Computed values

Formula  Space group  System  Functional  Remark  Result
trinickel silicide (Ni3Si)  Pm-3m  interstitial Co (Co_i) diffusion  r2SCAN  -  net atomic charge of Co from Bader analysis, lowest-energy state -0.59 e; Co magnetic moment in the lowest-energy configuration 1.31 μB; defect-induced volume change upon relaxation, lowest-energy state 19.2 Å3; shortest Co–Ni interatomic distance in the most stable configuration 2.02 Å; shortest Co–Si interatomic distance in the most stable configuration 2.16 Å
uncovered (111) face of CoSi2 with a terminal silicon–cobalt–silicon trilayer  -  surface Co atom (bonded to 7 Si, and to Ta of the adsorbate; 0.4 Å below the adsorbate-free surface's top heavy atom) beside intact adsorbed TaF5, surface concentration Γ = 0.91 nm⁻²  r2SCAN on r2SCAN+rVV10 geometries  partly dissociated, with a bond stretched by over 18%  Bader atomic charge q(Co) in the electronic ground state -1.27 e; Bader charge of Co with the core hole (hole charge included) -0.98 e
additional cobalt atom in the amorphous TeO2 matrix  -  charge state q = +1, lowest-energy site per supercell, averaged over supercells  r2SCAN  a learned potential made the glass; charge or spin leaves the guest in some cells  Bader charge of Co 1.27 e; M_tot 3 μB
clean (100) surface of TiN  -  Co atom (in C6H5CoO; bonded to 6 C, and to Ti of the surface) of the adsorbed product of the step CoCp(CO)2 → Co(C5H5)(CO)* + CO*, surface concentration Γ = 0.86 nm⁻²  r2SCAN on r2SCAN+rVV10 geometries  the product may have lower forms  Bader atomic charge q(Co) in the electronic ground state 0.24 e; Bader charge of Co with the core hole (hole charge included) 0.21 e; adsorbate's uptake of Bader electrons in response to core ionisation (overstates the charge transfer) 0.80
an extra Co atom in phosphosilicate glass with one P to eight Si  -  charge +1, mean over cells  r2SCAN  the glass is a bond-switching model  Bader charge of Co at the transition state of migration 0.80 e; saddle-point net spin moment for migration 2 μB; shortest interatomic distance to Co at the migration transition state 1.96 Å; glass strain energy at the top of the migration barrier 0.76 eV
Mo3Si  Pm-3n  Co on Mo's site  r2SCAN  -  Bader charge on Co -0.04 e; local magnetic moment on Co 1.56 μB; relaxation volume ΔV_rel -3.4 Å3; d_min(Co-Mo) 2.42 Å; d_min(Co-Si) 2.68 Å
clean Co(0001)  -  surface Co atom (bonded to 9 Co, and to C of the adsorbate; 0.1 Å above the adsorbate-free surface's top heavy atom; one of 3 alike) beside the adsorbed product of the step GaMe3 → GaMe2* + Me*, surface concentration Γ = 1.19 nm⁻²  r2SCAN on r2SCAN+rVV10 geometries  the product may have lower forms  Bader atomic charge q(Co) in the electronic ground state 0.11 e; Bader charge of Co with the core hole (hole charge included) -0.01 e; ground-state local spin moment of Co 1.81 μB; μ_spin(Co) with the core hole 0.49 μB
additional cobalt atom in the amorphous MgSiO3 matrix  -  +1 charge state, average over supercells  r2SCAN  a learned potential made the glass  Bader charge of Co at the transition state of migration 0.74 e; saddle-point net spin moment for migration 2 μB; shortest interatomic distance to Co at the migration transition state 1.91 Å; glass strain energy at the top of the migration barrier 0.68 eV
interstitial Co in a bond-switching model of normal-density amorphous SiO2  -  +1 charge state, average over supercells  r2SCAN  the glass is a bond-switching model  Bader charge of Co at the start of migration 0.82 e; total spin moment at the initial state (IS) of the hop 2 μB; closest-atom distance from Co at the starting site for migration 2.12 Å; E_strain(IS) of the amorphous host, migration 0.54 eV
iridium monosilicide (IrSi)  Pnma  vacancy-assisted Co migration, Ir sublattice, paired with V_Ir, lattice parameters b < a < c  r2SCAN  -  QB(Co, TS) from Bader charge analysis -0.21 e; transition-state cobalt magnetic moment 0.66 μB; defect relaxation volume in the saddle-point configuration -2.9 Å3; nearest cobalt-silicon distance at the transition state 2.24 Å; nearest cobalt-iridium distance at the transition state 2.67 Å
platinum (Pt)  Fm-3m  Co on Pt's site at the coherent twin boundary on (111)  r2SCAN  an electronic state is unsure  net atomic charge of Co from Bader analysis, site nearest the fault plane 0.80 e; distance between cobalt and its closest atom, for Co on the site nearest the fault plane 2.735 Å; Q_Bader(Co), far from the fault 0.80 e; Co nearest-neighbour distance far from the fault plane 2.734 Å; relaxation volume far from the fault -2.8 Å3
copper dialuminide (CuAl2)  I4/mcm  vacancy-assisted Co migration, Co substituting for Al together with an Al vacancy as the initial state, whose lowest-energy solute-vacancy complex places Co on an Cu site  r2SCAN  -  QB(Co, TS) from Bader charge analysis -0.78 e; transition-state cobalt magnetic moment 1.62 μB; defect relaxation volume in the saddle-point configuration -12.2 Å3; nearest cobalt-copper distance at the transition state 2.40 Å; nearest cobalt-aluminum distance at the transition state 2.42 Å